DFT results

Task: estimate the r2SCAN+rVV10 result for monoclinic ZrHg₂Tl₂I₆ [C2/m].
Answer: heat of formation -0.7 eV/atom

Task: estimate the r2SCAN meta-GGA result for monoclinic ordered Cu₂Ga₀.₅Al₀.₅ [C2/m].
Answer: heat of formation -0.1 eV/atom

Task: estimate the r2SCAN+rVV10 result for monoclinic PaMn₂Na₃Te₆ [C2/m].
Answer: heat of formation -0.9 eV/atom

Q: What does r2SCAN meta-GGA give for monoclinic Pd₆Ni₅Fe [P2/m]?
A: The heat of formation is 0.0 eV/atom.